Calculated properties

BLYP+D3(BJ) run on ordered In₀.₅Ga₀.₅Se in R3m, 2D form, 1 layer finished: cleaving energy = 0.60 J m⁻²
r²SCAN+D3(BJ) run on BiSbSeTe2 in P2/m, sheet, 2 layers (remark: doubtful: the k-mesh, or the interpolation on it, may be too coarse) finished: cleaving energy = 0.29 J m⁻²
PET-OMAD-S+D3(BJ) (machine-learned potential) run on ordered SnS₀.₆Se₁.₄ in Cm, 2D form, 2 layers finished: cleaving energy = 0.59 J m⁻²
r²SCAN+rVV10 run on 2H-SnS2 in P-3m1, sheet, 2 layers finished: cleaving energy = 0.27 J m⁻²
rev-vdW-DF2 run on paralaurionite (ClHOPb), 2D form, 1 layer finished: cleaving energy = 0.44 J m⁻²
PBE+D3(BJ) run on hexagonal GaTe in P63/mmc, sheet, 3 layers finished: cleaving energy = 0.31 J m⁻²
PBE+D3(BJ) run on Bi₂Te₃ (bismuth telluride) in R3̄m, 2D form, 2 layers finished: cleaving energy = 0.46 J m⁻²
PET-MAD-S 1.6+D3(BJ) (machine-learned potential) run on SSeW in P3m1, 2D form, 3 layers finished: cleaving energy = 0.48 J m⁻²
PBE+D3(BJ) run on beta-GaS in P6₃/mmc, 2D form, 1 layer finished: cleaving energy = 0.29 J m⁻²
PET-OMAD-S+D3(BJ) (machine-learned potential) run on ILaO in P4/nmm, 2D form, 2 layers finished: cleaving energy = 0.53 J m⁻²
rev-vdW-DF2 run on TiCrCl6 in C2, sheet, 1 layer finished: cleaving energy = 0.20 J m⁻²
PET-MAD-S 1.6+D3(BJ) (machine-learned potential) run on CdH₄MgO₄ in C2/m, 2D form, 2 layers finished: cleaving energy = 0.59 J m⁻²